| Compound | Symmetry | Theory | Net moment [μB per atom] |
|---|---|---|---|
| BeIn₂Te₄ | I-4 | r²SCAN+rVV10 | 0.0 |
| Hf3ZrN2 | C2/m | r²SCAN | 0.0 |
| BrI₃Zr₂ | Pmn2₁ | r²SCAN | 0.0 |
| Co2AlO4 | Imma | r²SCAN+U | 0.0 |